DFT results

Q: What does r2SCAN+rVV10 give for Fe8Sb3As [I4mm]?
A: The magnetic moment is 1.8 μB/atom.